DFT results

## FSb3Sr5(112) slab (I4/mcm), terminated by Sb over Sr, from the bulk band edges
HSE06 results
IP: 3.61 eV

## LiCeP4O12 (C2/c), (001) surface, ending in O (out of PO2) over O, PO (out of PO2) and PO, from the bulk band edges
r2SCAN+U results
IP: 6.89 eV

## monoclinic perovskite BiO3Sc(20-1) slab, terminated by a half layer of Sc over Bi, from the bulk band edges
HSE06 results
IP: 5.45 eV

## BPSi2(101) slab (I-42d), terminated by Si over P, from the bulk band edges
HSE06 results
IP: 5.07 eV

## C28H26Mn2N4O10(110) slab (P-1), terminated by H over MnCH, from the bulk band edges
HSE06 results
IP: 6.28 eV

## Tl2CdGeTe4 (I-42m), (110) surface, ending in half a plane of Tl over Te, from the bulk band edges
r2SCAN+rVV10 results
IP: 4.30 eV

## MgO4V2(110) slab (I41/a), terminated by a half layer of Mg over V2O4, pattern: 2 of 2 that end so, from the bulk band edges
r2SCAN+U results
IP: 4.22 eV

## Ag2SSnTe2(110) slab (Cmc21), terminated by SnTeS over Ag, from the bulk band edges
r2SCAN+rVV10 results
IP: 5.22 eV

## defect chalcopyrite Al2Se4Zn(100) slab, terminated by a half layer of Se over ZnAl2, from the bulk band edges
r²SCAN results
IP: 7.11 eV

## O2Sr(105) slab (I4/mmm), terminated by a half layer of O2Sr over O2Sr, from the bulk band edges
HSE06 results
IP: 5.11 eV

## BaH4Mg(100) slab (Cmcm), terminated by BaH4Mg over BaH4Mg, from the bulk band edges
r²SCAN results
IP: 3.56 eV

## AsGaO4(110) slab (C2221), terminated by GaO over O, from the bulk band edges
r²SCAN results
IP: 9.12 eV

## Ba2La3Si3O12F (P63/m), (11-21) surface, ending in F (out of LaOF) over half a plane of Ba2La4, O, O, 2 O, O, LaO (out of LaOF) and SiO2, from the bulk band edges
HSE06 results
IP: 6.05 eV

## AgAsO5Ti(110) slab (C2/c), terminated by O over AgOAs, from the bulk band edges
r²SCAN results
IP: 6.74 eV

## Pb3SnTe4(010) slab (Pmn21), terminated by 2 Te over 2 Pb, from the bulk band edges
r2SCAN+rVV10 results
IP: 4.50 eV

## Ba6Fe8S15(101) slab (I4/m), terminated by a half layer of S over Fe, from the bulk band edges
r²SCAN results
IP: 4.87 eV